DFT results

1. Tl2S (space group C2/m): r²SCAN mean distance from the Tl site to its first shell of neighbours 2.987 Å
2. Tl4BaSb2 (space group #12): PBEsol mean distance from the Tl site to its first shell of neighbours 3.306 Å
3. Tl2AsGeH (space group #11): r2SCAN+rVV10 mean distance from the Tl site to its first shell of neighbours 2.848 Å